Calculated properties

initially bare Si(100), with buckled dimers (p(2×2)), then modified (added HBr: 1.7 per nm²), recoil ejection of SiBr from the surface, kick along the outward normal to the group SiBr as a whole, which has 3 Si-Si bonds to the surface and whose Si lies 2.08 Å below the highest atom, 1.18 nm² cell at 0 K, one trajectory after a recoil of 18.89 eV; r²SCAN molecular dynamics; rise of the SiBr (at 72.46 fs) 3.53 Å; rise of the SiBr (at 84.42 fs) 4.02 Å; rise of the SiBr (at 96.98 fs) 4.52 Å; rise of the SiBr (at 110.08 fs) 5.03 Å; rise of the SiBr (at 123.28 fs) 5.54 Å